DFT results

Q: What does r2SCAN+rVV10 give for Hf0.5Zr0.5O2 in the polar orthorhombic Pca2_1 structure with Al replacing 3.12% and Y replacing 3.12% of the cations, charge-balanced by vacancies on 1.56% of the O sites (relaxed lattice parameters and positions (zero stress), one Hf15Zr15AlYO63 SQS, no configurational averaging)?
A: The average transverse effective charge Z*T of Al is 3.09 e, the average transverse effective charge Z*T of Hf is 5.21 e, the average transverse effective charge Z*T of Zr is 5.29 e, the average transverse effective charge Z*T of Y is 3.99 e and the average transverse effective charge Z*T of O is -2.61 e.

Task: estimate the r2SCAN+rVV10 result for the tetragonal P42/nmc phase of Hf0.5Zr0.5O2 with Al on 6.25% of the cation sublattice, 1.56% of O sites vacant for charge compensation and a further 3.12% vacant without compensation (relaxed lattice parameters and positions (zero stress), one Hf15Zr15Al2O61 SQS, no configurational averaging) (remark: the cell is held, and may deform if free).
Answer: average transverse effective charge Z*T of Al 3.15 e, average transverse effective charge Z*T of Hf 5.31 e, average transverse effective charge Z*T of Zr 5.07 e and average transverse effective charge Z*T of O -2.65 e

Q: What does r2SCAN+rVV10 give for tetragonal (P42/nmc) ZrO2 with Al on 12.5% of the cation sites and compensating vacancies on 3.12% of the O sites, with the dopants filling adjacent cation planes in turn, normal to the polar phase's a axis (supercell of Zr28Al4O62, σij = 0 for all components)?
A: The average transverse effective charge Z*T of Al is 3.25 e, the average transverse effective charge Z*T of Zr is 5.29 e and the average transverse effective charge Z*T of O is -2.60 e.

Q: What does r2SCAN+rVV10 give for tetragonal (P42/nmc) ZrO2 with Al on 6.25% of the cation sites, Ce on 3.12% of the cation sites and compensating vacancies on 1.56% of the O sites (stress-free, one quasi-random Zr29Al2CeO63 cell) (remark: the tetragonal cell is distorted, and is tetragonal only on average)?
A: The average transverse effective charge Z*T of Al is 3.10 e, the average transverse effective charge Z*T of Zr is 5.37 e, the average transverse effective charge Z*T of Ce is 5.35 e and the average transverse effective charge Z*T of O is -2.66 e.

Q: What does r2SCAN+rVV10 give for wurtzite Al0.83Sc0.17N doped with 33.3% Ga on the cation sites (relaxed lattice parameters and positions (zero stress), one Al24Ga16Sc8N48 SQS, no configurational averaging)?
A: The mean Z*⊥(Al), perpendicular to c is 2.60 e, the Z*33(Al), mean, with axis 3 along c is 2.72 e, the mean Z*⊥(Ga), perpendicular to c is 2.62 e, the Z*33(Ga), mean, with axis 3 along c is 2.74 e, the mean Z*⊥(Sc), perpendicular to c is 3.01 e and the Z*33(Sc), mean, with axis 3 along c is 3.24 e.

Task: estimate the r2SCAN+rVV10 result for (Be, Si)-codoped w-AlN with Be on 16.7% and Si on 16.7% of cation sites (relaxed lattice parameters and positions (zero stress), one Al32Be8Si8N48 SQS, no configurational averaging).
Answer: mean Z*⊥(Al), perpendicular to c 2.56 e, Z*33(Al), mean, with axis 3 along c 2.73 e, mean Z*⊥(Be), perpendicular to c 1.80 e, Z*33(Be), mean, with axis 3 along c 1.84 e, mean Z*⊥(Si), perpendicular to c 3.08 e and Z*33(Si), mean, with axis 3 along c 3.23 e

Task: estimate the r2SCAN+rVV10 result for tetragonal (P42/nmc) HfO2 with Al on 6.25% of the cation sites, compensating vacancies on 1.56% of the O sites and uncompensated vacancies on 1.56% of the O sites (stress-free, one quasi-random Hf30Al2O62 cell) (remark: the tetragonal cell is distorted, and is tetragonal only on average; the cell is held, and may deform if free).
Answer: average transverse effective charge Z*T of Al 3.10 e, average transverse effective charge Z*T of Hf 5.13 e and average transverse effective charge Z*T of O -2.58 e

Task: estimate the r2SCAN+rVV10 result for wurtzite Al0.75Sc0.25N doped with 8.33% Ga on the cation sites ((0001) film, -3% biaxial strain, one Al32Sc12Ga4N48 SQS).
Answer: mean Z*⊥(Al), perpendicular to c 2.60 e, Z*33(Al), mean, with axis 3 along c 2.71 e, mean Z*⊥(Ga), perpendicular to c 2.60 e, Z*33(Ga), mean, with axis 3 along c 2.71 e, mean Z*⊥(Sc), perpendicular to c 3.05 e and Z*33(Sc), mean, with axis 3 along c 3.15 e